r²SCAN+rVV10 gives bismuth selenite (Bi2(SeO3)3) (P2_1/c) a largest acousto-optic figure of merit for longitudinal sound of 32.73 10⁻¹⁵ s³/kg, a largest Brillouin figure n⁷p²/ρv of 536.5 10⁻⁹ m² s/kg, a change of the mean refractive index with pressure of 24.31 10⁻³ per GPa and a largest stress-optic coefficient of 13.5 per TPa.
r²SCAN+rVV10 predicts that AgCd2InS4 (Cm) has a largest acousto-optic figure of merit for longitudinal sound of 11.54 10⁻¹⁵ s³/kg, a largest Brillouin figure n⁷p²/ρv of 202 10⁻⁹ m² s/kg, a change of the mean refractive index with pressure of -1.76 10⁻³ per GPa and a largest stress-optic coefficient of 47.19 per TPa.
r²SCAN+rVV10 predicts that La2(CN2)NCl (Cmmm) has a largest acousto-optic figure of merit for longitudinal sound of 6.19 10⁻¹⁵ s³/kg, a largest Brillouin figure n⁷p²/ρv of 373.3 10⁻⁹ m² s/kg, a change of the mean refractive index with pressure of 8.44 10⁻³ per GPa and a largest stress-optic coefficient of 20.7 per TPa.
r²SCAN+rVV10 gives potassium pentafluoroaluminate (K2AlF5) (P4/mmm) a largest acousto-optic figure of merit for longitudinal sound of 2.23 10⁻¹⁵ s³/kg, a largest Brillouin figure n⁷p²/ρv of 45.9 10⁻⁹ m² s/kg, a change of the mean refractive index with pressure of 8.60 10⁻³ per GPa and a largest stress-optic coefficient of 2.25 per TPa.
r²SCAN+rVV10 predicts that SrTiN2 (P4/nmm) has a largest acousto-optic figure of merit for longitudinal sound of 4.35 10⁻¹⁵ s³/kg, a largest Brillouin figure n⁷p²/ρv of 465 10⁻⁹ m² s/kg, a change of the mean refractive index with pressure of 3.47 10⁻³ per GPa and a largest stress-optic coefficient of 33.8 per TPa.
r²SCAN+rVV10 gives Bi6TeO12 (R-3) a largest acousto-optic figure of merit for longitudinal sound of 27.97 10⁻¹⁵ s³/kg, a largest Brillouin figure n⁷p²/ρv of 577.7 10⁻⁹ m² s/kg, a change of the mean refractive index with pressure of 10.79 10⁻³ per GPa and a largest stress-optic coefficient of 54.2 per TPa.
r²SCAN+rVV10 gives MgZn7Te8 (F-43m) a largest acousto-optic figure of merit for longitudinal sound of 9.50 10⁻¹⁵ s³/kg, a largest Brillouin figure n⁷p²/ρv of 25.0 10⁻⁹ m² s/kg, a change of the mean refractive index with pressure of -3.10 10⁻³ per GPa and a largest stress-optic coefficient of 31.69 per TPa.
r²SCAN+rVV10 gives X2-scandium oxyorthosilicate a largest acousto-optic figure of merit for longitudinal sound of 1.90 10⁻¹⁵ s³/kg, a largest Brillouin figure n⁷p²/ρv of 83.5 10⁻⁹ m² s/kg, a change of the mean refractive index with pressure of 3.54 10⁻³ per GPa and a largest stress-optic coefficient of 6.67 per TPa.
r²SCAN+rVV10 gives spinel tin(IV) nitride (Fd-3m) a largest acousto-optic figure of merit for longitudinal sound of 19.58 10⁻¹⁵ s³/kg, a largest Brillouin figure n⁷p²/ρv of 965 10⁻⁹ m² s/kg, a change of the mean refractive index with pressure of -12.18 10⁻³ per GPa and a largest stress-optic coefficient of 6.40 per TPa.
r²SCAN+rVV10 gives In2MoO6 (P4_2/mnm) a largest acousto-optic figure of merit for longitudinal sound of 4.75 10⁻¹⁵ s³/kg, a largest Brillouin figure n⁷p²/ρv of 117 10⁻⁹ m² s/kg, a change of the mean refractive index with pressure of -1.99 10⁻³ per GPa and a largest stress-optic coefficient of 5.54 per TPa.
r²SCAN+rVV10 gives Dy2CF2 (P-3m1) a largest acousto-optic figure of merit for longitudinal sound of 12.83 10⁻¹⁵ s³/kg, a largest Brillouin figure n⁷p²/ρv of 283.2 10⁻⁹ m² s/kg, a change of the mean refractive index with pressure of 2.94 10⁻³ per GPa and a largest stress-optic coefficient of 16.62 per TPa.
r²SCAN+rVV10 gives zinc-blende GeSi a largest acousto-optic figure of merit for longitudinal sound of 44.85 10⁻¹⁵ s³/kg, a largest Brillouin figure n⁷p²/ρv of 262.8 10⁻⁹ m² s/kg, a change of the mean refractive index with pressure of -17.00 10⁻³ per GPa and a largest stress-optic coefficient of 25.2 per TPa.
r²SCAN+rVV10 gives CsTbO2 (P6_3/mmc) a largest acousto-optic figure of merit for longitudinal sound of 1.58 10⁻¹⁵ s³/kg, a largest Brillouin figure n⁷p²/ρv of 66.0 10⁻⁹ m² s/kg, a change of the mean refractive index with pressure of 3.87 10⁻³ per GPa and a largest stress-optic coefficient of 3.47 per TPa.
r²SCAN+rVV10 gives BiTaO4 (Pnna) a largest acousto-optic figure of merit for longitudinal sound of 10.09 10⁻¹⁵ s³/kg, a largest Brillouin figure n⁷p²/ρv of 444.6 10⁻⁹ m² s/kg, a change of the mean refractive index with pressure of 6.28 10⁻³ per GPa and a largest stress-optic coefficient of 10.7 per TPa.
r²SCAN gives CaIn2O4 (Pnma) a largest acousto-optic figure of merit for longitudinal sound of 1.46 10⁻¹⁵ s³/kg, a largest Brillouin figure n⁷p²/ρv of 28.8 10⁻⁹ m² s/kg, a change of the mean refractive index with pressure of -2.24 10⁻³ per GPa and a largest stress-optic coefficient of 2.94 per TPa.
r²SCAN+rVV10 gives LaNb7O12 (P2_1/c) a largest acousto-optic figure of merit for longitudinal sound of 18.10 10⁻¹⁵ s³/kg, a largest Brillouin figure n⁷p²/ρv of 630.9 10⁻⁹ m² s/kg, a change of the mean refractive index with pressure of 5.13 10⁻³ per GPa and a largest stress-optic coefficient of 11.94 per TPa.
r²SCAN+rVV10 predicts that orthorhombic zinc germanium nitride (Pna2_1) has a largest acousto-optic figure of merit for longitudinal sound of 4.26 10⁻¹⁵ s³/kg, a largest Brillouin figure n⁷p²/ρv of 73.0 10⁻⁹ m² s/kg, a change of the mean refractive index with pressure of -4.05 10⁻³ per GPa and a largest stress-optic coefficient of 5.26 per TPa.
r²SCAN+rVV10 gives In3GaP4 (P-43m) a largest acousto-optic figure of merit for longitudinal sound of 41.17 10⁻¹⁵ s³/kg, a largest Brillouin figure n⁷p²/ρv of 467 10⁻⁹ m² s/kg, a change of the mean refractive index with pressure of -17.41 10⁻³ per GPa and a largest stress-optic coefficient of 23.07 per TPa.
r²SCAN+rVV10 gives BaZn2O3 (Immm) a largest acousto-optic figure of merit for longitudinal sound of 0.66 10⁻¹⁵ s³/kg, a largest Brillouin figure n⁷p²/ρv of 15.3 10⁻⁹ m² s/kg, a change of the mean refractive index with pressure of -0.86 10⁻³ per GPa and a largest stress-optic coefficient of 6.67 per TPa.
r²SCAN+rVV10 predicts that SrZrO3 (Pnma) has a largest acousto-optic figure of merit for longitudinal sound of 0.37 10⁻¹⁵ s³/kg, a largest Brillouin figure n⁷p²/ρv of 39.0 10⁻⁹ m² s/kg, a change of the mean refractive index with pressure of 0.19 10⁻³ per GPa and a largest stress-optic coefficient of 5.20 per TPa.
r²SCAN+rVV10 predicts that Tl2WO4 (C2) has a largest acousto-optic figure of merit for longitudinal sound of 150.57 10⁻¹⁵ s³/kg, a largest Brillouin figure n⁷p²/ρv of 816 10⁻⁹ m² s/kg, a change of the mean refractive index with pressure of 41.56 10⁻³ per GPa and a largest stress-optic coefficient of 49.12 per TPa.
r²SCAN+rVV10 gives lithium orthothiophosphate (Li3PS4) (Pmn2_1) a largest acousto-optic figure of merit for longitudinal sound of 8.15 10⁻¹⁵ s³/kg, a largest Brillouin figure n⁷p²/ρv of 367 10⁻⁹ m² s/kg, a change of the mean refractive index with pressure of 17.48 10⁻³ per GPa and a largest stress-optic coefficient of 7.10 per TPa.
r²SCAN predicts that distrontium germanide (Sr2Ge) (Fm-3m) has a largest acousto-optic figure of merit for longitudinal sound of 66.87 10⁻¹⁵ s³/kg, a largest Brillouin figure n⁷p²/ρv of 1785.6 10⁻⁹ m² s/kg, a change of the mean refractive index with pressure of -6.88 10⁻³ per GPa and a largest stress-optic coefficient of 62.79 per TPa.
r²SCAN+rVV10 gives Tl6WO12 (R-3) a largest acousto-optic figure of merit for longitudinal sound of 26.20 10⁻¹⁵ s³/kg, a largest Brillouin figure n⁷p²/ρv of 1313.4 10⁻⁹ m² s/kg, a change of the mean refractive index with pressure of -13.07 10⁻³ per GPa and a largest stress-optic coefficient of 10.9 per TPa.
r²SCAN+rVV10 predicts that NdSCl (P2_1/c) has a largest acousto-optic figure of merit for longitudinal sound of 35.57 10⁻¹⁵ s³/kg, a largest Brillouin figure n⁷p²/ρv of 857.3 10⁻⁹ m² s/kg, a change of the mean refractive index with pressure of 17.26 10⁻³ per GPa and a largest stress-optic coefficient of 40.9 per TPa.
r²SCAN+rVV10 gives zirconium oxide (ZrO2) (P4_2/nmc) a largest acousto-optic figure of merit for longitudinal sound of 1.40 10⁻¹⁵ s³/kg, a largest Brillouin figure n⁷p²/ρv of 111.6 10⁻⁹ m² s/kg, a change of the mean refractive index with pressure of 1.19 10⁻³ per GPa and a largest stress-optic coefficient of 4.88 per TPa.
r²SCAN+rVV10 predicts that Cu2BeGeTe4 (I-4) has a largest acousto-optic figure of merit for longitudinal sound of 154.09 10⁻¹⁵ s³/kg, a largest Brillouin figure n⁷p²/ρv of 3613 10⁻⁹ m² s/kg, a change of the mean refractive index with pressure of -38.21 10⁻³ per GPa and a largest stress-optic coefficient of 36.2 per TPa.
r²SCAN+rVV10 gives Cu2MgSiS4 (Pmn2_1) a largest acousto-optic figure of merit for longitudinal sound of 3.45 10⁻¹⁵ s³/kg, a largest Brillouin figure n⁷p²/ρv of 334 10⁻⁹ m² s/kg, a change of the mean refractive index with pressure of 4.45 10⁻³ per GPa and a largest stress-optic coefficient of 18.2 per TPa.
r²SCAN+rVV10 predicts that Sc3BO6 (Cmc2_1) has a largest acousto-optic figure of merit for longitudinal sound of 0.42 10⁻¹⁵ s³/kg, a largest Brillouin figure n⁷p²/ρv of 42.7 10⁻⁹ m² s/kg, a change of the mean refractive index with pressure of 0.45 10⁻³ per GPa and a largest stress-optic coefficient of 3.62 per TPa.
r²SCAN+rVV10 gives LaTaO4 (Pbcm) a largest acousto-optic figure of merit for longitudinal sound of 19.71 10⁻¹⁵ s³/kg, a largest Brillouin figure n⁷p²/ρv of 472.6 10⁻⁹ m² s/kg, a change of the mean refractive index with pressure of 2.69 10⁻³ per GPa and a largest stress-optic coefficient of 12.4 per TPa.
r²SCAN+rVV10 gives xenotime-type scandium arsenate a largest acousto-optic figure of merit for longitudinal sound of 0.81 10⁻¹⁵ s³/kg, a largest Brillouin figure n⁷p²/ρv of 73.0 10⁻⁹ m² s/kg, a change of the mean refractive index with pressure of -0.13 10⁻³ per GPa and a largest stress-optic coefficient of 9.20 per TPa.
r²SCAN+rVV10 predicts that zirconium germanate (ZrGeO4) (I4_1/a) has a largest acousto-optic figure of merit for longitudinal sound of 1.26 10⁻¹⁵ s³/kg, a largest Brillouin figure n⁷p²/ρv of 57.0 10⁻⁹ m² s/kg, a change of the mean refractive index with pressure of -1.15 10⁻³ per GPa and a largest stress-optic coefficient of 5.18 per TPa.